## V_OH defect (one H inside an O vacancy) in amorphous SnO2, q = -1, H–Sn = 1.72 Å, nearest O at 2.37 Å from H
DFT-r2SCAN results
remark: a learned potential made the glass; this method's wavenumbers just missed their lab check
largest harmonic wavenumber of the hydrogen vibrations: 1889 cm-1
net charge on H by Bader partitioning: -0.31 e

## an O vacancy holding one H in amorphous In-Ga-Sn oxide (In:Ga:Sn = 1:1:1), charge -1, with H bonded to In at 1.73 Å, and 2.35 Å from the nearest O
DFT-r2SCAN results
remark: a learned potential made the glass; this method's wavenumbers just missed their lab check
largest harmonic wavenumber of the hydrogen vibrations: 1757 cm-1
net charge on H by Bader partitioning: -0.36 e

## V_O+H complex in a-InSiO with In:Si = 5:1, defect charge -1, H bridging In and Si at 1.77 and 1.81 Å respectively, H to nearest O 2.38 Å
DFT-r2SCAN results
remark: a learned potential made the glass; this method's wavenumbers just missed their lab check
largest harmonic wavenumber of the hydrogen vibrations: 1620 cm-1
net charge on H by Bader partitioning: -0.47 e

## H_O (one H on an O site) in amorphous In-Al-Zn oxide with In:Al:Zn = 3:1:2, q = -1, H–In = 1.80 and 2.38 Å, nearest O at 2.60 Å from H
DFT-r2SCAN results
remark: a learned potential made the glass; this method's wavenumbers just missed their lab check
largest harmonic wavenumber of the hydrogen vibrations: 1496 cm-1
net charge on H by Bader partitioning: -0.47 e